orthorhombic SrMnB3O7 [#67]
functional: r²SCAN
maximum atom-resolved spin moment: 3.750 μ_B

trigonal IrPtCo2Cu2 [#156], [0001] axis strained uniaxially by +1.5%
functional: r²SCAN
magnetization M: 0.8 μ_B/atom

Sr3Cr2InO8 [Pmm2]
functional: PBE+U
unit-cell parameter a: 3.854 angstrom
lattice constant b: 12.47 angstrom
lattice parameter c: 3.887 angstrom

AlB2-type LuB2 [P6/mmm]
functional: GGA-PBEsol
remark: without LO-TO splitting
highest phonon wavenumber at q = 0 (without LO–TO splitting): 696 cm^-1